- CuCo3Pt2 intermetallic (P2/m): BLYP+SOC calculated energy gap 0.0 eV
- ordered Ge0.5Si0.5C (P-6m2), uniaxially strained by +0.5% along [11-20]: rev-vdW-DF2 minimum optical phonon frequency ω_min at the Γ point (imaginary modes negative) 43.02 cm^-1